DFT results

We ran HSEsol on In₆S₇ in No. 11 and found that its ΔE_f is -0.64 eV atom⁻¹.
When cotunnite-type SnCl₂ in No. 62 is calculated with BLYP (remark: it relaxed far from the starting structure), the ΔE_f is -1.07 eV atom⁻¹. Measurements on it find a formation enthalpy of -325.1 kJ/mol, or -1.123 eV/atom (298 K).